DFT results

| Formula | Symmetry | Case | Functional | Remark | Highest optical phonon frequency at Γ [1/cm] |
|---|---|---|---|---|---|
| trigonal Bi2TiZr3P2 | P3m1 | - | DFT (PBEsol) | without LO-TO splitting | 393 |
| tetragonal SnCdNa2Te4 | I-4 | - | DFT (r2SCAN) | without LO-TO splitting | 185 |
| monoclinic Ca2O2Cl3 | C2/m | -2% uniaxial strain along [100] | MACE-MPA-0 (machine-learned potential) | doubtful: it relaxed to a cell whose proportions differ from the given one's by over 8%; without LO-TO splitting | 1083 |
| hexagonal MoW3Te8 | P-6m2 | - | r2SCAN+rVV10 | without LO-TO splitting | 293 |
| hexagonal CuAgBa2Sb2 | P-6m2 | on the lattice of Ba2AgCuAs2 | hybrid DFT (HSE06) | without LO-TO splitting | 219 |
| tetragonal OCl2 | I41/amd | - | rVV10 | without LO-TO splitting | 575 |
| tetragonal AlCu2BSe4 | I-4 | - | DFT (PBEsol) | without LO-TO splitting | 548 |
| trigonal GeSn2 | P3m1 | - | SevenNet-0 (machine-learned potential) | without LO-TO splitting | 204 |
| tetragonal CdAgNaSiO4 | I-4 | - | DFT (PBEsol) | without LO-TO splitting | 848 |
| orthorhombic CuIr2Y2 | Immm | -3% uniaxial strain along [010] | hybrid DFT (HSE06) | without LO-TO splitting | 206 |
| TiCo2Ga | Fm-3m | +4.5% biaxial strain in the (001) plane | DFT (r2SCAN) | without LO-TO splitting | 293 |
| tetragonal MnTl2Cl5Br | I4mm | - | MACE-MPA-0 (machine-learned potential) | without LO-TO splitting | 309 |
| monoclinic Sr2SeS2 | C2/m | - | r2SCAN+D4 | without LO-TO splitting | 260 |
| hexagonal NiTi6As2 | P-62m | - | DFT (PBEsol) | without LO-TO splitting | 307 |
| cubic AlNiPtMg | F-43m | - | hybrid DFT (HSE06) | without LO-TO splitting | 335 |
| PtIn2 | Fm-3m | +2.25% uniaxial strain along [110] | hybrid DFT (HSE06) | without LO-TO splitting | 140 |
| NbRh | P4/mmm | +1.6% biaxial strain in the (100) plane | SevenNet-l3i5 (machine-learned potential) | without LO-TO splitting | 151 |
| hexagonal PdTiGe | P-62m | +1.2% biaxial strain in the (0001) plane | DFT (r2SCAN) | without LO-TO splitting | 254 |
| tetragonal CdGeN2 | I-4m2 | - | hybrid DFT (HSE06) | without LO-TO splitting | 990 |
| monoclinic AlSbO4 | P2/c | on the lattice of AlVO4 | DFT (PBEsol) | without LO-TO splitting | 901 |
| ScAl3C3 | P63/mmc | - | DFT (PBEsol) | without LO-TO splitting | 786 |
| tetragonal Pd8Te | I4/mmm | -2% uniaxial strain along [001] | PET-OMat-S (machine-learned potential) | without LO-TO splitting | 178 |
| CsC | P-62m | - | DFT (PBEsol) | without LO-TO splitting | 1836 |
| orthorhombic Sn2CuAu2Ni | Immm | +2.25% uniaxial strain along [001], other dimensions held | hybrid DFT (HSE06) | without LO-TO splitting | 176 |